Simulation summary

## amorphous In-Ga-Zn-O (In:Ga:Zn = 2:1:3), O atom (bonded to 3 In and 1 Zn; 2.68 Å from the defect) at an O vacancy holding one H (charge -1; as H on metal; the missing O was bonded to 2 In and 1 Zn; nearest metals Zn at 1.8 Å, In at 2.1 Å, In at 2.3 Å, In at 3.3 Å and In at 3.4 Å)
LAK on r2SCAN geometries results
remark: such values missed their lab check; a learned potential made the glass; metals trap two of the electrons, and in HSE06 such forms are almost never as stable as charge +1; includes a lasting rearrangement of the glass
C_Q (e²qQ/h) of ¹⁷O: 1.33 MHz

## Ge + As system (two neutral atoms in free space), energy: CM frame, scattering: classical, potential: repulsive part, state: lowest found
scalar-relativistic PBE0 results
remark: not checked against measurements
diffusion cross-section Q⁽¹⁾ at E = 100 eV: 3.80 Å²
diffusion cross-section Q⁽¹⁾ at E = 300 eV: 2.39 Å²
diffusion cross-section Q⁽¹⁾ at E = 1000 eV: 1.35 Å²
diffusion cross-section Q⁽¹⁾ at E = 3000 eV: 0.694 Å²

## gaseous 2,2,2-trifluoroethanol (CF3CH2OH), C atom (bonded to 2 H, O and C), free molecule
PBEsol ΔSCF on r2SCAN+rVV10 geometries results
vacuum-referenced C 1s core-level binding energy calibrated against one experimental peak: 293.53 eV
C 1s BE shift from C with 4 bonded H neighbors in CH4 vapor: 2.69 eV

## diamond cubic Si (space group Fd-3m, no. 227), O_i–C_Si center, charge 0, Cs symmetry, local vibrational mode: the 2nd highest of 5
r2SCAN results
KE(defect C)/KE(mode): 0.71
kinetic energy fraction of the mode localized on a Si neighbor at 1.61 Å from the defect O: 0.15
kinetic energy fraction of the mode localized on a Si neighbor at 1.97 Å from the defect C: 0.05
kinetic energy fraction of the mode localized on a Si neighbor at 1.63 Å from the defect O: 0.05
angular deviation from ⟨110⟩ of the motion of the carbon atom in the defect: 1 degrees

## Al(CH3)2F* → Al(CH3)F* + CH3* step on the Al-terminated (110) facet of γ-TiAl
optB88-vdW//rev-vdW-DF2 results
remark: this method puts whole depositions too far uphill
surface reaction energy ΔE, each adsorbate in its own cell: 0.01 eV

## atomic P on the Ni-terminated δ-Ni2Si(100) surface, axes b < a < c, 1.9 P atoms/nm², most stable site
BEEF-vdW on rescaled rev-vdW-DF2 geometries results
remark: the same calculation in rev-vdW-DF2 missed its lab check on pure metals; the clean slab may be magnetic
reaction energy ΔE of PH3(g) → P(ads) + 3/2 H2(g) (ΔE < 0 exothermic): -1.30 eV

## tetragonal LaZn2Al2 (space group I4/mmm, no. 139), r2SCAN lattice parameters and atomic positions
LAK + Boltzmann transport with a constant relaxation time results
remark: the same calculation in r2SCAN missed its lab check on Hall coefficients for a constant mean free path; a component's sign depends on the scattering that is assumed
ordinary Hall coefficient for B ∥ a and ω_cτ ≪ 1 at 295 K (R_H < 0 for electrons): 4.93 ×10⁻¹⁰ m³/C
normal Hall coefficient at 295 K in a weak magnetic field parallel to c (negative for n-type conduction): -0.024 ×10⁻¹⁰ m³/C
low-field ordinary Hall constant at 295 K, averaged over field directions (positive if hole-like): 3.28 ×10⁻¹⁰ m³/C

## gaseous BBr3, name: boron tribromide
r2SCAN-D4//ωB97X-D3(BJ) results
first adiabatic ionization energy: 10.14 eV

## wurtzite AlN alloyed with Mg and Hf at 8.33% and 8.33% of the cation sites, respectively, (0001)-oriented film at +1% biaxial strain, single Al40Mg4Hf4N48 special quasirandom structure
LDA results
remark: the same calculation in HSE06 missed its lab check
calculated band gap (counting any defect levels): 2.67 eV

## gaseous NbH, name: niobium monohydride
binary-encounter-Bethe (BEB) theory on Hartree-Fock orbitals with an ωB97M-V threshold results
remark: not checked against measurements; Hartree-Fock's electronic state may differ from DFT's
k_ion (Maxwellian electrons, k_BT = 2 eV): 1.1e-15 m³/s
k_ion (Maxwellian electrons, k_BT = 3 eV): 5.3e-15 m³/s
k_ion (Maxwellian electrons, k_BT = 5 eV): 2.2e-14 m³/s
k_ion (Maxwellian electrons, k_BT = 10 eV): 7.6e-14 m³/s

## MoO2I on Mo(110) with 10.7 preadsorbed O atoms per nm², surface cell area 1.12 nm²
RPBE//rev-vdW-DF2 results
remark: the same calculation in rev-vdW-DF2 missed its lab check on clean surfaces; the layer rearranges into a higher form than its reference, and a lower one may exist; the layer has a lower arrangement that the search missed
adsorption energy (negative values indicate binding): -2.10 eV

## gas-phase dissociative electron attachment e⁻ + Ir(MeCp)(CO)2 → Ir(MeCp)(CO)⁻ + CO
r2SCAN-D4//ωB97X-D3(BJ) results
remark: not checked against measurements
thermochemical threshold at 0 K: 1.54 eV

## A-type La2O3, Zr_La, ground-state configuration in each charge state
HSE06 results
remark: not checked against measurements
(+1/-1) charge transition level above the VBM at -1.5% hydrostatic volume change: 4.838 eV
(+1/-1) charge transition level above the VBM at +1.5% hydrostatic volume change: 4.757 eV
ε(+1/-1) − E_VBM at -2% biaxial (001) strain: 4.870 eV
ε(+1/-1) − E_VBM at +2% biaxial (001) strain: 4.628 eV
defect level E(+1/-1) − E_v in the most stable orientation, uniaxially stressed along [100] to -1% strain: 4.783 eV
defect level E(+1/-1) − E_v in the most stable orientation, uniaxially stressed along [100] to +1% strain: 4.757 eV

## gas-phase reaction Zn(allyl)Me → ZnMe + allyl
a collision-limit estimate on r2SCAN-D4//PBE0-D3(BJ) results
remark: not checked against measurements
log10 of an upper bound on the high-pressure rate constant in s⁻¹ at 200 °C: -6.3
log10 of an upper bound on the high-pressure rate constant in s⁻¹ at 300 °C: -2.1
log10 of an upper bound on the high-pressure rate constant in s⁻¹ at 400 °C: 0.8

## fluorine substituting for oxygen in amorphous indium gallium oxide with In:Ga = 2:1, where the removed O had bonds to Ga (1.85 and 2.23 Å) and In (2.17 and 2.18 Å)
HSE06 (relaxed in HSE06) results
remark: a learned potential made the glass; not checked against measurements; one site in one model
reaction energy ΔE for V_O (charge 0) + ½F2 → filled site (charge +1) with E_F at the conduction band minimum (negative if favourable): -4.41 eV
reaction energy ΔE for V_O (charge +2) + ½F2 → filled site (charge +1) with E_F at the conduction band minimum (negative if favourable): -3.81 eV

## the gas-phase dissociative ionization e⁻ + FNO → NF + O⁺ + 2 e⁻
r2SCAN-D4//ωB97X-D3(BJ) results
remark: not checked against measurements
thermochemical threshold at 0 K: 19.43 eV